DFT results

According to PBEsol, CuCdS2 [C2/m] has an atomic volume of 18.5 Å3/atom.